Simulation summary

Crystal & Symmetry & Case & Functional & Remark & Result \\
\hline
(20$\bar{2}$5)[1$\bar{2}$10] symmetric tilt grain boundary in hcp Hf & - & - & RPBE & the same calculation in r2SCAN missed its lab check; a lower structure may exist & E$_{GB}$ 0.643 J m-2 \\
Ge(100)-(2×1), with one OH and one H on each dimer, and every OH on the same side of the row & - & etch step (*Ge)2(*GeH)Ge(OH) + HF(g) + HF(g) → (*Ge)2(*GeH)GeF + HF(g) + H2O(g) (HF replacing OH, with a second HF as the proton's relay), at the Ge that starts bonded to O at 1.80, Ge at 2.44, Ge at 2.45 and Ge at 2.52 Å, whose 1.80 Å bond breaks, 1.28 nm² cell & r2SCAN+rVV10 & - & r(Ge–F) (newly formed bond, product) 1.77 Å \\
monoclinic ZrO$_{2}$ & - & point defect C$_{\mathrm{O}}$, O site with Zr coordination number 3 and average bond distance 2.09 Å, supercell moment 1 μB for charge +1, 0 μB for charge 0, metastable atomic arrangement for charge 0 & HISS & one charge is never the lowest (negative U); the host also self-traps holes; such values missed their lab check & PL FWHM (0 K, hole capture, initial charge 0) 0.59 eV \\
non-crystalline In–Ga–Zn oxide with [In]:[Ga]:[Zn] = 1:1:2 & - & In atom (bonded to 5 O; 3.31 Å from the defect) at an O vacancy (charge +2; the missing O was bonded to 4 In; nearest metals In at 2.3 Å, In at 2.4 Å, In at 2.4 Å, Zn at 2.8 Å and In at 3.3 Å) & DFT-r2SCAN & not checked against measurements; a learned potential made the glass; includes a lasting rearrangement of the glass; without the cell's charged background, about 0.2 eV higher per unit of positive charge; with the core hole its sign may differ & initial-state contribution to the In 1s binding energy shift from the average over In atoms in the defect-free film 0.54 eV; ΔE$_{B}$(In 1s, initial state) with respect to the same site in the defect-free cell -0.03 eV \\
bare Pt(111) & - & O atom (bonded to H and C) of intact adsorbed HCOOH, coverage 0.94 per nm² & RPBE ΔSCF on r2SCAN+rVV10 geometries & - & binding energy of the O 1s photoemission line (zero at the Fermi level, calibrated using one measured line) 533.00 eV \\
reaction Si2H6* → SiH3SiH2* + H* on Si-terminated MnP-type RhSi(011) (axes b < a < c) precovered with 4.4 CH2CHCH2 per nm² & - & 1.58 nm² surface supercell & RPBE//rev-vdW-DF2 & the barrier may be too high, as the path starts above the reactants' lowest state; the layer rearranges into a higher form than its reference, and a lower one may exist; the saddle is mainly another motion than the bond's breaking & energy of the activated complex relative to the reactant in the gas phase 2.39 eV \\
W & Pm$\bar{3}$n & point defect Cr$_{\mathrm{i}}$ & DFT-r2SCAN & not checked against measurements & heat of solution of Cr from bulk chromium 6.04 eV \\
β-Ga2O3 & C2/m & S on O's site next to Zn on Ga's site, charge +3, on the Ga site with 6 O at 1.94 to 2.08 Å and the O site with 4 Ga at 1.87 to 2.07 Å & DFT-r2SCAN & such values missed their lab check & initial-state O 1s core-level binding energy shift relative to the pristine crystal for an atom 2.0 Å from the defect center 2.89 eV; initial-state O 1s core-level binding energy shift relative to the pristine crystal for an atom 2.1 Å from the defect center 2.87 eV; initial-state O 1s core-level binding-energy shift relative to the perfect crystal, averaged over 2 atoms 2.3 Å from the defect center 1.29 eV; initial-state O 1s core-level binding energy shift relative to the pristine crystal for an atom 2.7 Å from the defect center 0.78 eV; initial-state O 1s core-level binding energy shift relative to the pristine crystal for an atom 3.0 Å from the defect center 1.56 eV; initial-state O 1s core-level binding energy shift relative to the pristine crystal for an atom 3.6 Å from the defect center 1.47 eV \\
diffusive transport of magnesium along the Al(111)/TiN(111) coincidence interface (TiN terminated by Ti) & - & periodic interface cell with 13:12 surface cells, 16.1° between the lattices, TiN strain -1.7% × -1.7% & DFT-PBEsol & the same calculation in r2SCAN missed its lab check; an idealized interface & E(substitutional Mg) − E(most stable Mg state there) 0.00 eV; energy of the Mg–vacancy pair on the Al lattice sites above the Mg ground-state configuration there 0.44 eV \\
the gas-phase dissociation MoCl5(NiPr2)⁺ (rearranged) → MoCl5 + NiPr2⁺ (rearranged) & - & - & ωB97M-V//ωB97X-D3(BJ) & not checked against measurements; the ion is at best metastable & ΔE$_{diss}$(0 K) -2.63 eV \\
gaseous Cu(acac)(CNMe) & - & name: (acetylacetonato)(methyl isocyanide)copper & G0W0@ωB97X-D3(BJ)//ωB97X-D3(BJ) & not checked against measurements & binding energy of occupied level 7 counted down from the HOMO, degenerate levels counted once 10.2 eV; binding energy of occupied level 8 counted down from the HOMO, degenerate levels counted once 11.6 eV; binding energy of occupied level 9 counted down from the HOMO, degenerate levels counted once 12.3 eV; binding energy of occupied level 10 counted down from the HOMO, degenerate levels counted once 13.0 eV; binding energy of occupied level 11 counted down from the HOMO, degenerate levels counted once 13.3 eV; binding energy of occupied level 12 counted down from the HOMO, degenerate levels counted once 13.7 eV \\
gas-phase reaction between RuCl4 and SiCl2 yielding the insertion product Ru(SiCl3)Cl3 & - & - & r2SCAN-D4//ωB97X-D3(BJ) & the same calculation in ωB97M-V missed its lab check on transition metals' reaction enthalpies; a ground state's spin is unsure & enthalpy of reaction at 298 K -286.4 kJ mol⁻¹ \\
low-density a-InGaZnO$_{4}$ (ρ = 4.75 g/cm³) & - & O atom (bonded to 1 In and 2 Zn; 2.72 Å from the defect) at an O vacancy with one H 4.1 Å away (charge +1; as H on metal; the missing O was bonded to 2 Ga and 1 Zn; the metals nearest to the vacant site are Zn at 2.0 Å, Ga at 2.5 Å, Ga at 3.3 Å, In at 3.6 Å and In at 3.7 Å) & HSE06 on r2SCAN geometries & such values missed their lab check; a learned potential made the glass; includes a lasting rearrangement of the glass & NQCC C_Q for ¹⁷O 5.69 MHz \\
diamond (C) & - & point defect Cr$_{\mathrm{C}}$, 1 × 10²⁰ cm⁻³ defects in the +1 charge state, 1 unpaired electron each, excluding scattering by free carriers & r2SCAN + T-matrix and Boltzmann transport & this method missed its lab check on dopants that give free carriers; leaves out scattering by the defect's spin or reorientation; rough, as its electronic state depends on the k-points; sensitive to a small gap between the defect's levels & reduction in lattice thermal conductivity at 300 K 80 %; Δ(1/κ) at 300 K 1.7 m K/kW \\
amorphous ternary oxide containing indium and gallium in a mole ratio of 2 to 1 & - & O atom (neighbours Ga at 1.97 Å (which has 4 O), Ga at 2.10 Å (5 O), In at 2.12 Å (6 O), In at 2.23 Å (7 O); 1.89 Å from the defect) at an O vacancy (charge +2; the missing O was bonded to 2 In and 1 Ga; nearest metals Ga at 2.0 Å, In at 2.3 Å, In at 2.5 Å, Ga at 2.7 Å and In at 3.0 Å) & DFT-r2SCAN & such values missed their lab check; a learned potential made the glass & NQCC C_Q for ¹⁷O 1.67 MHz; asymmetry η$_{Q}$ of the quadrupole coupling tensor 0.77 \\
*SiF$_{3}$I → *SiF$_{2}$I + *F on Mo$_{5}$Si$_{3}$(110) (Si-terminated) & - & - & rev-vdW-DF2 & this method missed its lab check; the saddle is mainly another motion than the bond's breaking & intrinsic activation energy of the surface step, from the adsorbed reactant 0.96 eV; energy of the activated complex relative to the reactant in the gas phase 0.59 eV \\